1. reaction Rh(EtCp)(chd)(g) + 69/4 O2(g) → Rh(s) + 13 CO2(g) + 17/2 H2O(g), chd: 1,3-cyclohexadiene: optB88-vdW//rev-vdW-DF2 (remark: this method missed its lab check, putting depositions too far uphill) ΔE_elec of reaction -71.67 eV, ΔrG at 200 °C, pi = 1 bar for every gas -73.21 eV, ΔrG at 300 °C, pi = 1 bar for every gas -73.62 eV, ΔrG at 400 °C, pi = 1 bar for every gas -74.04 eV
2. reaction Zr(N(CH3)2)3Cp(g) + 2 [AlI3]2(g) + 13/2 H2(g) → ZrAl3(s) + AlHI2(g) + 3 CH3NCH2(g) + 5/2 C2H4(g) + 10 HI(g): RPBE//rev-vdW-DF2 (remark: this method missed its lab check, putting depositions too far uphill) ΔE_elec of reaction 13.22 eV, ΔrG at 200 °C, pi = 1 bar for every gas 7.21 eV, ΔrG at 300 °C, pi = 1 bar for every gas 6.08 eV, ΔrG at 400 °C, pi = 1 bar for every gas 4.96 eV
3. overall reaction WCl6(g) + B2H6(g) = W(s) + 2BCl3(g) + 3H2(g): r²SCAN+rVV10//rev-vdW-DF2 (remark: this method missed its lab check, putting depositions too far uphill) ΔE_elec of reaction -1.52 eV, ΔrG at 200 °C, pi = 1 bar for every gas -3.73 eV, ΔrG at 300 °C, pi = 1 bar for every gas -4.10 eV, ΔrG at 400 °C, pi = 1 bar for every gas -4.48 eV
4. net reaction TiCl4 (gas) + 3/2 NH3 (gas) ⟶ TiN (solid) + 1/4 NHNH (gas) + 4 HCl (gas): optB88-vdW//rev-vdW-DF2 (remark: this method missed its lab check, putting depositions too far uphill) ΔE_elec of reaction 2.77 eV, ΔrG at 200 °C, pi = 1 bar for every gas 1.43 eV, ΔrG at 300 °C, pi = 1 bar for every gas 1.23 eV, ΔrG at 400 °C, pi = 1 bar for every gas 1.03 eV
5. reaction MoOCl4(g) + Si3H8(g) → MoSi2(s) + SiCl4(g) + 3 H2(g) + H2O(g): RPBE//rev-vdW-DF2 (remark: this method missed its lab check, putting depositions too far uphill) ΔE_elec of reaction -3.67 eV, ΔrG at 200 °C, pi = 1 bar for every gas -4.93 eV, ΔrG at 300 °C, pi = 1 bar for every gas -5.19 eV, ΔrG at 400 °C, pi = 1 bar for every gas -5.45 eV
6. reaction MoF5(g) + 5/4 SiHCl3(g) + 5/4 H2(g) → Mo(s) + 5/4 SiF4(g) + 15/4 HCl(g): optB88-vdW//rev-vdW-DF2 (remark: this method missed its lab check, putting depositions too far uphill) ΔE_elec of reaction -2.55 eV, ΔrG at 200 °C, pi = 1 bar for every gas -3.25 eV, ΔrG at 300 °C, pi = 1 bar for every gas -3.40 eV, ΔrG at 400 °C, pi = 1 bar for every gas -3.55 eV
7. reaction Zr(CH3)2Cp2(g) + 2 SiH3CH3(g) → ZrSi2(s) + CpH(g) + 9/2 C2H4(g) + 2 H2(g): r²SCAN+rVV10//rev-vdW-DF2 (remark: this method missed its lab check, putting depositions too far uphill) ΔE_elec of reaction 3.46 eV, ΔrG at 200 °C, pi = 1 bar for every gas 0.49 eV, ΔrG at 300 °C, pi = 1 bar for every gas -0.11 eV, ΔrG at 400 °C, pi = 1 bar for every gas -0.70 eV
8. reaction Pt(MeCp)(CH3)3(g) + 9 HCOOH(g) → Pt(s) + 18 CO(g) + 17 H2(g): rev-vdW-DF2 (remark: this method missed its lab check, putting depositions too far uphill) ΔE_elec of reaction 22.04 eV, ΔrG at 200 °C, pi = 1 bar for every gas 1.71 eV, ΔrG at 300 °C, pi = 1 bar for every gas -1.64 eV, ΔrG at 400 °C, pi = 1 bar for every gas -5.02 eV
9. reaction of Ti(C6H6)2(g) with SiH4(g) to give TiSi(s), 2 C6H6(g) and 2 H2(g): optB88-vdW//rev-vdW-DF2 (remark: this method missed its lab check, putting depositions too far uphill) ΔE_elec of reaction -1.55 eV, ΔrG at 200 °C, pi = 1 bar for every gas -2.69 eV, ΔrG at 300 °C, pi = 1 bar for every gas -2.91 eV, ΔrG at 400 °C, pi = 1 bar for every gas -3.14 eV
10. reaction Ru(dmpd)2(g) + H2(g) → Ru(s) + 2 Hdmpd(g), Hdmpd: 2,4-dimethyl-1,3-pentadiene, dmpd: 2,4-dimethylpentadienyl: optB88-vdW//rev-vdW-DF2 (remark: this method missed its lab check, putting depositions too far uphill) ΔE_elec of reaction -1.25 eV, ΔrG at 200 °C, pi = 1 bar for every gas -1.66 eV, ΔrG at 300 °C, pi = 1 bar for every gas -1.78 eV, ΔrG at 400 °C, pi = 1 bar for every gas -1.90 eV
11. reaction Ti(CH3)2Cp2(g) + 2/3 Si3H8(g) → TiSi2(s) + 2 CpH(g) + 1/2 C2H4(g) + 5/3 H2(g) + CH4(g): RPBE//rev-vdW-DF2 (remark: this method missed its lab check, putting depositions too far uphill) ΔE_elec of reaction -0.81 eV, ΔrG at 200 °C, pi = 1 bar for every gas -2.92 eV, ΔrG at 300 °C, pi = 1 bar for every gas -3.35 eV, ΔrG at 400 °C, pi = 1 bar for every gas -3.77 eV
12. the reaction Ni(tmeda)Cl2(g) + 5 SiH2Cl2(g) → NiSi(s) + tmeda(g) + 4 SiHCl3(g) + 3 H2(g), tmeda: tetramethylethylenediamine: optB88-vdW//rev-vdW-DF2 (remark: this method missed its lab check, putting depositions too far uphill) ΔE_elec of reaction -1.96 eV, ΔrG at 200 °C, pi = 1 bar for every gas -3.19 eV, ΔrG at 300 °C, pi = 1 bar for every gas -3.40 eV, ΔrG at 400 °C, pi = 1 bar for every gas -3.62 eV
13. the reaction 1/4 [Al(N(CH3)2)3]2(g) + Cu(P(CH3)3)Cp(g) → Cu(s) + 1/2 Al(N(CH3)2)2Cp(g) + 1/2 CpH(g) + P(CH3)3(g) + 1/2 CH3NCH2(g): optB88-vdW//rev-vdW-DF2 (remark: this method missed its lab check, putting depositions too far uphill) ΔE_elec of reaction 0.81 eV, ΔrG at 200 °C, pi = 1 bar for every gas -0.23 eV, ΔrG at 300 °C, pi = 1 bar for every gas -0.42 eV, ΔrG at 400 °C, pi = 1 bar for every gas -0.61 eV
14. the reaction Co(acac)3(g) + 2 SiH2I2(g) → CoSi2(s) + 3 CH3CCH(g) + 6 CO(g) + 9/2 H2(g) + 4 HI(g), acac: acetylacetonate: RPBE//rev-vdW-DF2 (remark: this method missed its lab check, putting depositions too far uphill) ΔE_elec of reaction 13.27 eV, ΔrG at 200 °C, pi = 1 bar for every gas 1.20 eV, ΔrG at 300 °C, pi = 1 bar for every gas -0.93 eV, ΔrG at 400 °C, pi = 1 bar for every gas -3.06 eV
15. reaction 1/2 [CoCl2]2(g) + SiH4(g) → Co(s) + SiCl2(g) + 2 H2(g): RPBE//rev-vdW-DF2 (remark: this method missed its lab check, putting depositions too far uphill) ΔE_elec of reaction -0.48 eV, ΔrG at 200 °C, pi = 1 bar for every gas -1.35 eV, ΔrG at 300 °C, pi = 1 bar for every gas -1.51 eV, ΔrG at 400 °C, pi = 1 bar for every gas -1.67 eV
16. reaction 1/2 [NiCl2]2(g) + 2/3 SiH3CH3(g) → Ni(s) + 2/3 SiCl3CH3(g) + H2(g): optB88-vdW//rev-vdW-DF2 (remark: this method missed its lab check, putting depositions too far uphill) ΔE_elec of reaction -2.55 eV, ΔrG at 200 °C, pi = 1 bar for every gas -2.59 eV, ΔrG at 300 °C, pi = 1 bar for every gas -2.59 eV, ΔrG at 400 °C, pi = 1 bar for every gas -2.59 eV
17. reaction Ir(C2H4)2Cp(g) + 9/16 N2H4(g) → Ir(s) + 7/8 CpH(g) + 7/4 C2H4(g) + 9/8 HCN(g) + 15/16 H2(g): RPBE//rev-vdW-DF2 (remark: this method missed its lab check, putting depositions too far uphill) ΔE_elec of reaction 0.71 eV, ΔrG at 200 °C, pi = 1 bar for every gas -1.96 eV, ΔrG at 300 °C, pi = 1 bar for every gas -2.43 eV, ΔrG at 400 °C, pi = 1 bar for every gas -2.90 eV
18. reaction Hf(N(CH3)2)4(g) + 2 SiH4(g) → HfSi2(s) + 4 CH3NCH2(g) + 6 H2(g): r²SCAN+rVV10//rev-vdW-DF2 (remark: this method missed its lab check, putting depositions too far uphill) ΔE_elec of reaction 5.22 eV, ΔrG at 200 °C, pi = 1 bar for every gas 0.19 eV, ΔrG at 300 °C, pi = 1 bar for every gas -0.70 eV, ΔrG at 400 °C, pi = 1 bar for every gas -1.60 eV
19. the reaction 5 Mo(N(CH3)2)4(g) + Si3H8(g) → Mo5Si3(s) + 14 HN(CH3)2(g) + 6 CH3NCH2(g): RPBE//rev-vdW-DF2 (remark: this method missed its lab check, putting depositions too far uphill) ΔE_elec of reaction -7.35 eV, ΔrG at 200 °C, pi = 1 bar for every gas -17.21 eV, ΔrG at 300 °C, pi = 1 bar for every gas -19.28 eV, ΔrG at 400 °C, pi = 1 bar for every gas -21.32 eV
20. reaction 12 HfCpCl3(g) + 4 NH3(g) → Hf3N4(s) + 9 HfCl4(g) + 12 CpH(g): optB88-vdW//rev-vdW-DF2 (remark: this method missed its lab check, putting depositions too far uphill) ΔE_elec of reaction 7.88 eV, ΔrG at 200 °C, pi = 1 bar for every gas 3.70 eV, ΔrG at 300 °C, pi = 1 bar for every gas 3.01 eV, ΔrG at 400 °C, pi = 1 bar for every gas 2.36 eV
21. the reaction 2 MoF6(g) + 4 (CH3)3CNH2(g) → Mo2N(s) + 4 CH3C(CH2)CH3(g) + 3/2 N2(g) + 12 HF(g): rev-vdW-DF2 (remark: this method missed its lab check, putting depositions too far uphill) ΔE_elec of reaction 7.88 eV, ΔrG at 200 °C, pi = 1 bar for every gas -1.08 eV, ΔrG at 300 °C, pi = 1 bar for every gas -2.76 eV, ΔrG at 400 °C, pi = 1 bar for every gas -4.45 eV
22. reaction 4 W(s) + Zn(C2H5)2(g) → 4 WC(s) + Zn(s) + 5 H2(g): optB88-vdW//rev-vdW-DF2 (remark: this method missed its lab check, putting depositions too far uphill) ΔE_elec of reaction -1.36 eV, ΔrG at 200 °C, pi = 1 bar for every gas -4.20 eV, ΔrG at 300 °C, pi = 1 bar for every gas -4.58 eV, ΔrG at 400 °C, pi = 1 bar for every gas -4.96 eV